DFT results

Calculations on In2AlCrO6 (R3) (at 600 K) with r2SCAN+U yield a lattice thermal conductivity (a) of 5.8 W/(m K), a lattice thermal conductivity (b) of 5.8 W/(m K) and a lattice thermal conductivity (c) of 5.5 W/(m K).

Calculations on FeB-type ZrGe (temperature: 600 K) with DFT-r2SCAN (remark: metallic, and in good metals electrons carry most of the heat; by r2SCAN, their part is 27 W/(m K) at 300 K; the lattice part leaves out scattering by electrons, so may be too high) yield a lattice thermal conductivity (a) of 9.7 W/(m K), a lattice thermal conductivity (b) of 11 W/(m K) and a lattice thermal conductivity (c) of 6.1 W/(m K).

Calculations on FeAlF₆ (R3̄) (temperature: 300 K) with r2SCAN+U yield a lattice thermal conductivity (a) of 7.8 W/(m K), a lattice thermal conductivity (b) of 7.8 W/(m K) and a lattice thermal conductivity (c) of 11 W/(m K).

Calculations on double perovskite Sr₂NdSbO₆ (temperature: 600 K) with DFT-r2SCAN yield a lattice thermal conductivity of 1.6 W/(m K), an isotopically pure lattice thermal conductivity of 1.6 W/(m K), a lattice thermal conductivity in 100 nm grains of 1.4 W/(m K), a lattice thermal diffusivity of 0.60 mm²/s, an isochoric heat capacity of 2.64 MJ/(m³ K) and a heat capacity weighted anharmonic linewidth percent of frequency of 6.8.